r2SCAN with a full core hole gives an O atom (neighbours Ga at 1.83 Å (which has 4 O), Ga at 1.87 Å (4 O), In at 2.17 Å (6 O)) in InGaZnO4 (amorphous) (no defects, quench #7, broadening = 1 eV, energy calibrated to expt. ZnO peak) (remark: such values missed their lab check; a learned potential made the glass) an E_onset (O K-edge, σ = 0.25 Mb) of 532.39 eV, an O K-edge XAS centroid (528–548 eV) of 538.81 eV, an O K-edge NEXAFS peak position (1st of 2) of 534.9 eV and an energy position of oxygen K-edge XANES peak 2 of 2 of 545.5 eV.